Within MACE-MPA-0 (machine-learned potential), MnFe4Co2Pt (I4/mmm) is found to have an elastic tensor component C$_{44}$ of 141.2 GPa, a Poisson's ratio from the Hill-averaged bulk and shear moduli of 0.386, a longitudinal wave velocity of the polycrystalline aggregate of 4.982 km s⁻¹, a transverse acoustic velocity v$_{T}$ in polycrystalline form of 2.144 km s⁻¹ and a Debye temperature Θ$_{D}$ from the average sound velocity of 311.3 K.
Cu$_{3}$Ag$_{2}$Co$_{2}$ (#160) was studied in PET-OMat-S (machine-learned potential), where its elastic tensor component C$_{44}$ equals 32.92 GPa, its Poisson's ratio from the Hill-averaged bulk and shear moduli equals 0.355, its longitudinal wave velocity of the polycrystalline aggregate equals 4.498 km s⁻¹, its transverse acoustic velocity v$_{T}$ in polycrystalline form equals 2.133 km s⁻¹ and its Debye temperature Θ$_{D}$ from the average sound velocity equals 300.9 K.
Zn$_{2}$HgS$_{2}$Se (#156) was studied in DFT (PBEsol), where its elastic tensor component C$_{44}$ equals 20.49 GPa, its Poisson's ratio from the Hill-averaged bulk and shear moduli equals 0.340, its longitudinal wave velocity of the polycrystalline aggregate equals 4.029 km s⁻¹, its transverse acoustic velocity v$_{T}$ in polycrystalline form equals 1.983 km s⁻¹ and its Debye temperature Θ$_{D}$ from the average sound velocity equals 236.0 K.
Within MACE-MPA-0 (machine-learned potential), Os$_{2}$B$_{3}$ (#194) is found to have an elastic tensor component C$_{44}$ of 166.2 GPa, a Poisson's ratio from the Hill-averaged bulk and shear moduli of 0.289, a longitudinal wave velocity of the polycrystalline aggregate of 5.997 km s⁻¹, a transverse acoustic velocity v$_{T}$ in polycrystalline form of 3.269 km s⁻¹ and a Debye temperature Θ$_{D}$ from the average sound velocity of 513.2 K.
Within PET-OMat-S (machine-learned potential), AuCaSb (#186) is found to have an elastic tensor component C$_{44}$ of 25.51 GPa, a Poisson's ratio from the Hill-averaged bulk and shear moduli of 0.276, a longitudinal wave velocity of the polycrystalline aggregate of 3.153 km s⁻¹, a transverse acoustic velocity v$_{T}$ in polycrystalline form of 1.754 km s⁻¹ and a Debye temperature Θ$_{D}$ from the average sound velocity of 197.8 K.
Co$_{3}$Cr (#139) was studied in MEAM (force field), where its elastic tensor component C$_{44}$ equals 69.04 GPa, its Poisson's ratio from the Hill-averaged bulk and shear moduli equals 0.352, its longitudinal wave velocity of the polycrystalline aggregate equals 5.714 km s⁻¹, its transverse acoustic velocity v$_{T}$ in polycrystalline form equals 2.730 km s⁻¹ and its Debye temperature Θ$_{D}$ from the average sound velocity equals 409.4 K.
Ca4Au4Si3Ge (R3) was studied in MACE-MPA-0 (machine-learned potential), where its elastic tensor component C$_{44}$ equals 8.84 GPa, its Poisson's ratio from the Hill-averaged bulk and shear moduli equals 0.428, its longitudinal wave velocity of the polycrystalline aggregate equals 3.323 km s⁻¹, its transverse acoustic velocity v$_{T}$ in polycrystalline form equals 1.179 km s⁻¹ and its Debye temperature Θ$_{D}$ from the average sound velocity equals 139.5 K.
Be$_{2}$Mg$_{3}$Se$_{4}$Te (#160) was studied in PET-OMat-S (machine-learned potential), where its elastic tensor component C$_{44}$ equals 15.99 GPa, its Poisson's ratio from the Hill-averaged bulk and shear moduli equals 0.316, its longitudinal wave velocity of the polycrystalline aggregate equals 4.545 km s⁻¹, its transverse acoustic velocity v$_{T}$ in polycrystalline form equals 2.357 km s⁻¹ and its Debye temperature Θ$_{D}$ from the average sound velocity equals 271.6 K.
Co$_{5}$Rh$_{3}$ (#119) was studied in PET-OMat-S (machine-learned potential), where its elastic tensor component C$_{44}$ equals 133.0 GPa, its Poisson's ratio from the Hill-averaged bulk and shear moduli equals 0.112, its longitudinal wave velocity of the polycrystalline aggregate equals 4.510 km s⁻¹, its transverse acoustic velocity v$_{T}$ in polycrystalline form equals 2.982 km s⁻¹ and its Debye temperature Θ$_{D}$ from the average sound velocity equals 421.9 K.
Within PET-OMat-S (machine-learned potential), Ni$_{3}$NbGe$_{2}$ (#194) is found to have an elastic tensor component C$_{44}$ of 47.92 GPa, a Poisson's ratio from the Hill-averaged bulk and shear moduli of 0.348, a longitudinal wave velocity of the polycrystalline aggregate of 5.446 km s⁻¹, a transverse acoustic velocity v$_{T}$ in polycrystalline form of 2.629 km s⁻¹ and a Debye temperature Θ$_{D}$ from the average sound velocity of 372.3 K.
Within PET-OMat-S (machine-learned potential), TaMnPd6 (P4/mmm) is found to have an elastic tensor component C$_{44}$ of 107.7 GPa, a Poisson's ratio from the Hill-averaged bulk and shear moduli of 0.295, a longitudinal wave velocity of the polycrystalline aggregate of 4.870 km s⁻¹, a transverse acoustic velocity v$_{T}$ in polycrystalline form of 2.626 km s⁻¹ and a Debye temperature Θ$_{D}$ from the average sound velocity of 351.4 K.
Pt$_{7}$Hf (#139) was studied in MACE-MPA-0 (machine-learned potential), where its elastic tensor component C$_{44}$ equals 86.71 GPa, its Poisson's ratio from the Hill-averaged bulk and shear moduli equals 0.354, its longitudinal wave velocity of the polycrystalline aggregate equals 4.103 km s⁻¹, its transverse acoustic velocity v$_{T}$ in polycrystalline form equals 1.948 km s⁻¹ and its Debye temperature Θ$_{D}$ from the average sound velocity equals 258.9 K.
Within PET-MAD-S 1.6+D3(BJ) (machine-learned potential), Al$_{2}$NP (#160) is found to have an elastic tensor component C$_{44}$ of 60.91 GPa, a Poisson's ratio from the Hill-averaged bulk and shear moduli of 0.268, a calculated Vickers hardness (empirical relation) of 10.33 GPa, a longitudinal wave velocity of the polycrystalline aggregate of 8.787 km s⁻¹, a transverse acoustic velocity v$_{T}$ in polycrystalline form of 4.949 km s⁻¹ and a Debye temperature Θ$_{D}$ from the average sound velocity of 669.1 K.
rock-salt ThN (Fm-3m) was studied in r2SCAN meta-GGA, where its elastic tensor component C$_{44}$ equals 78.92 GPa, its Poisson's ratio from the Hill-averaged bulk and shear moduli equals 0.289, its longitudinal wave velocity of the polycrystalline aggregate equals 5.108 km s⁻¹, its transverse acoustic velocity v$_{T}$ in polycrystalline form equals 2.784 km s⁻¹ and its Debye temperature Θ$_{D}$ from the average sound velocity equals 357.7 K. As measured, it has a Debye temperature of 284 K (calorimetric).
Within SevenNet-0 (machine-learned potential), AlGa$_{2}$Ni$_{4}$La (#166) is found to have an elastic tensor component C$_{44}$ of 23.32 GPa, a Poisson's ratio from the Hill-averaged bulk and shear moduli of 0.404, a longitudinal wave velocity of the polycrystalline aggregate of 4.324 km s⁻¹, a transverse acoustic velocity v$_{T}$ in polycrystalline form of 1.736 km s⁻¹ and a Debye temperature Θ$_{D}$ from the average sound velocity of 235.8 K.
Within DFT (PBEsol), Fe$_{2}$Nb (#227) is found to have an elastic tensor component C$_{44}$ of 128.3 GPa, a largest local spin magnetic moment μ$_{spin}$ of 0.991 μ_B, a Poisson's ratio from the Hill-averaged bulk and shear moduli of 0.275, a longitudinal wave velocity of the polycrystalline aggregate of 6.255 km s⁻¹, a transverse acoustic velocity v$_{T}$ in polycrystalline form of 3.485 km s⁻¹ and a Debye temperature Θ$_{D}$ from the average sound velocity of 498.6 K.
VCo4Si5 (P3m1) was studied in MACE-MPA-0 (machine-learned potential), where its elastic tensor component C$_{44}$ equals 73.21 GPa, its Poisson's ratio from the Hill-averaged bulk and shear moduli equals 0.363, its longitudinal wave velocity of the polycrystalline aggregate equals 6.433 km s⁻¹, its transverse acoustic velocity v$_{T}$ in polycrystalline form equals 2.983 km s⁻¹ and its Debye temperature Θ$_{D}$ from the average sound velocity equals 424.8 K.
Within EAM (force field), PdCoFe$_{2}$ (#187) is found to have an elastic tensor component C$_{44}$ of 42.81 GPa, a Poisson's ratio from the Hill-averaged bulk and shear moduli of 0.363, a longitudinal wave velocity of the polycrystalline aggregate of 4.875 km s⁻¹, a transverse acoustic velocity v$_{T}$ in polycrystalline form of 2.259 km s⁻¹ and a Debye temperature Θ$_{D}$ from the average sound velocity of 327.2 K.
Within MACE-MPA-0+D3(BJ) (machine-learned potential), ZrHf$_{3}$O$_{8}$ (#166) is found to have an elastic tensor component C$_{44}$ of 181.0 GPa, a Poisson's ratio from the Hill-averaged bulk and shear moduli of 0.315, a longitudinal wave velocity of the polycrystalline aggregate of 6.427 km s⁻¹, a transverse acoustic velocity v$_{T}$ in polycrystalline form of 3.341 km s⁻¹ and a Debye temperature Θ$_{D}$ from the average sound velocity of 502.7 K.
Ag4BaAs2 (R-3m) was studied in SevenNet-l3i5 (machine-learned potential), where its elastic tensor component C$_{44}$ equals 10.00 GPa, its Poisson's ratio from the Hill-averaged bulk and shear moduli equals 0.416, its longitudinal wave velocity of the polycrystalline aggregate equals 2.959 km s⁻¹, its transverse acoustic velocity v$_{T}$ in polycrystalline form equals 1.122 km s⁻¹ and its Debye temperature Θ$_{D}$ from the average sound velocity equals 133.7 K.
Mg$_{2}$PbAs$_{2}$O$_{8}$ (#148) was studied in SevenNet-0 (machine-learned potential), where its elastic tensor component C$_{44}$ equals 30.10 GPa, its Poisson's ratio from the Hill-averaged bulk and shear moduli equals 0.261, its longitudinal wave velocity of the polycrystalline aggregate equals 4.470 km s⁻¹, its transverse acoustic velocity v$_{T}$ in polycrystalline form equals 2.541 km s⁻¹ and its Debye temperature Θ$_{D}$ from the average sound velocity equals 357.6 K.
SrCsP (#129) (on the lattice of CsCaP) was studied in MACE-MPA-0 (machine-learned potential), where its elastic tensor component C$_{44}$ equals 6.28 GPa, its Poisson's ratio from the Hill-averaged bulk and shear moduli equals 0.360, its longitudinal wave velocity of the polycrystalline aggregate equals 3.835 km s⁻¹, its transverse acoustic velocity v$_{T}$ in polycrystalline form equals 1.791 km s⁻¹ and its Debye temperature Θ$_{D}$ from the average sound velocity equals 185.3 K.
Within PET-OMAD-S (machine-learned potential), GaZn$_{4}$Pt$_{2}$Si (#187) is found to have an elastic tensor component C$_{44}$ of 28.99 GPa, a Poisson's ratio from the Hill-averaged bulk and shear moduli of 0.355, a longitudinal wave velocity of the polycrystalline aggregate of 4.283 km s⁻¹, a transverse acoustic velocity v$_{T}$ in polycrystalline form of 2.029 km s⁻¹ and a Debye temperature Θ$_{D}$ from the average sound velocity of 274.6 K.
InNi$_{2}$Pt (#119) was studied in MACE-MPA-0 (machine-learned potential), where its elastic tensor component C$_{44}$ equals 64.43 GPa, its Poisson's ratio from the Hill-averaged bulk and shear moduli equals 0.365, its longitudinal wave velocity of the polycrystalline aggregate equals 4.303 km s⁻¹, its transverse acoustic velocity v$_{T}$ in polycrystalline form equals 1.984 km s⁻¹ and its Debye temperature Θ$_{D}$ from the average sound velocity equals 274.1 K.
VTe$_{2}$ (#164) was studied in DFT-LDA (remark: doubtful: the cell is unstable against strain in DFT), where its elastic tensor component C$_{44}$ equals 21.57 GPa and its Poisson's ratio from the Hill-averaged bulk and shear moduli equals 0.231.
Within PET-OMat-S (machine-learned potential), KCoO2 (P63/mmc) is found to have an elastic tensor component C$_{44}$ of 49.88 GPa, a Poisson's ratio from the Hill-averaged bulk and shear moduli of 0.255, a longitudinal wave velocity of the polycrystalline aggregate of 6.768 km s⁻¹, a transverse acoustic velocity v$_{T}$ in polycrystalline form of 3.881 km s⁻¹ and a Debye temperature Θ$_{D}$ from the average sound velocity of 570.4 K.
Cu$_{2}$YBaGe$_{2}$ (#164) was studied in PET-OMat-S (machine-learned potential), where its elastic tensor component C$_{44}$ equals 28.35 GPa, its Poisson's ratio from the Hill-averaged bulk and shear moduli equals 0.268, its longitudinal wave velocity of the polycrystalline aggregate equals 4.172 km s⁻¹, its transverse acoustic velocity v$_{T}$ in polycrystalline form equals 2.350 km s⁻¹ and its Debye temperature Θ$_{D}$ from the average sound velocity equals 275.8 K.
GaTi$_{2}$C (#160) was studied in PET-OMAD-S (machine-learned potential), where its elastic tensor component C$_{44}$ equals 88.90 GPa, its Poisson's ratio from the Hill-averaged bulk and shear moduli equals 0.217, its longitudinal wave velocity of the polycrystalline aggregate equals 6.852 km s⁻¹, its transverse acoustic velocity v$_{T}$ in polycrystalline form equals 4.117 km s⁻¹ and its Debye temperature Θ$_{D}$ from the average sound velocity equals 571.2 K.
Within r2SCAN meta-GGA, Fe$_{4}$MnV (#216) (remark: doubtful) is found to have an elastic tensor component C$_{44}$ of 100.8 GPa, a largest local spin magnetic moment μ$_{spin}$ of 3.810 μ_B, a Poisson's ratio from the Hill-averaged bulk and shear moduli of 0.223, a longitudinal wave velocity of the polycrystalline aggregate of 6.094 km s⁻¹, a transverse acoustic velocity v$_{T}$ in polycrystalline form of 3.638 km s⁻¹ and a Debye temperature Θ$_{D}$ from the average sound velocity of 511.5 K.
Within PET-OMat-S (machine-learned potential), Zn$_{2}$CoFeV$_{8}$ (#139) is found to have an elastic tensor component C$_{44}$ of 55.48 GPa, a Poisson's ratio from the Hill-averaged bulk and shear moduli of 0.400, a longitudinal wave velocity of the polycrystalline aggregate of 5.587 km s⁻¹, a transverse acoustic velocity v$_{T}$ in polycrystalline form of 2.283 km s⁻¹ and a Debye temperature Θ$_{D}$ from the average sound velocity of 325.9 K.
Within PET-OMat-S (machine-learned potential), Ti2FeCu9 (P4/mmm) (on the lattice of Ti2FeNi9) is found to have an elastic tensor component C$_{44}$ of 86.94 GPa, a Poisson's ratio from the Hill-averaged bulk and shear moduli of 0.400, a longitudinal wave velocity of the polycrystalline aggregate of 5.635 km s⁻¹, a transverse acoustic velocity v$_{T}$ in polycrystalline form of 2.301 km s⁻¹ and a Debye temperature Θ$_{D}$ from the average sound velocity of 343.9 K.
Within PET-OMat-S (machine-learned potential), V$_{2}$Nb$_{2}$Si$_{4}$As$_{3}$P (#107) is found to have an elastic tensor component C$_{44}$ of 93.24 GPa, a Poisson's ratio from the Hill-averaged bulk and shear moduli of 0.223, a longitudinal wave velocity of the polycrystalline aggregate of 7.034 km s⁻¹, a transverse acoustic velocity v$_{T}$ in polycrystalline form of 4.202 km s⁻¹ and a Debye temperature Θ$_{D}$ from the average sound velocity of 558.9 K.